Calculated properties

DD-r²SCANH run on NbTaK2O6 (Imm2, orthorhombic) finished: calculated band gap = 4.04 eV [experimental value: KTa0.5Nb0.5O3 (alloy): band gap 3.6 eV]
GGA-PBEsol run on In3Ag8 (C2/m, monoclinic), under +2.4% shear between [100] and [010] finished: calculated band gap = 0.00 eV
HSE06+D3(BJ) run on C18H16N2O4 (P-1), at 1.5 GPa finished: calculated band gap = 3.34 eV
HSE06 hybrid DFT run on Fe6MnGe (P-6m2, hexagonal), uniaxial strain ∥ [11-20]: +2.4% finished: calculated band gap = 0.00 eV
HSE06 hybrid DFT run on Cd3Be2Se4Te (R3m), +3% uniaxial strain along [0001] finished: calculated band gap = 0.57 eV
r²SCAN+D3(BJ) run on Ti4HfS10 (P-3m1, trigonal), -1.5% (0001) biaxial strain finished: calculated band gap = 0.16 eV
r2SCAN meta-GGA run on AlTl2MgCa (I-4m2, tetragonal) finished: calculated band gap = 0.00 eV
HSE06 hybrid DFT run on MnTiTe4 (P-3m1, trigonal), +3% (0001) biaxial strain finished: calculated band gap = 0.00 eV
HSE06 hybrid DFT run on Ga2Co2Ca (I4/mmm, tetragonal) finished: calculated band gap = 0.00 eV
r2SCAN meta-GGA run on C3H5N9 (P-1, triclinic), +1% (001) biaxial strain finished: calculated band gap = 3.60 eV
HSE06+D3(BJ) run on C18H14O2S2 (P-1, triclinic), 1 GPa finished: calculated band gap = 1.41 eV
r²SCAN+rVV10 run on CuCo3TiTa (R3m, rhombohedral) finished: calculated band gap = 0.00 eV